compound & space group & case & theory & remark & surface energy [J/m2] \\
\hline
Ca$_{3}$NiAl$_{3}$Si$_{2}$ & P$\bar{6}$2m, #189 & (10$\bar{1}$0) surface plane, 5.9 Å thick film & HISS & doubtful: it includes the strain energy of another functional's geometry & 1.29 \\
CdHg$_{2}$Zn$_{2}$Te$_{5}$ & C2, #5 & (100) surface plane, 5.0 Å thick film & DFT (PBEsol) & - & 0.33 \\